DFT results

rMS-RPBEl run on ordered ThSi0.5Ge0.5Se in No. 71 (remark: doubtful: it includes the strain energy of another functional's geometry) finished: enthalpy of mixing ΔH_mix from the I4/mmm end members ThSiSe and ThGeSe = 2.929 meV per atom